Simulation summary

compound  system  method  result
magnesium-doped Hf0.5Zr0.5O2 in the polar Pca2_1 phase, Mg on 3.12% of cation sites with compensating V_O on 1.56% of O sites  coherent with the (001) plane of the polar phase at 0% biaxial strain, in its own most stable orientation, one SQS supercell (Zr16Hf15MgO63)  r²SCAN+rVV10  average Bader charge of Mg 1.77 e; average Bader charge of Hf 2.73 e; average Bader charge of Zr 2.69 e; average Bader charge of O -1.36 e
Mg-doped antipolar orthorhombic Pbca ZrO2 with 3.12% Mg on the cation sites and 1.56% charge-compensating O vacancies on the O sites  coherent with the (001) plane of the polar phase at -3% biaxial strain, in its own most stable orientation, one SQS supercell (Zr31MgO63)  r²SCAN+rVV10  average Bader charge of Mg 1.77 e; average Bader charge of Zr 2.68 e; average Bader charge of O -1.35 e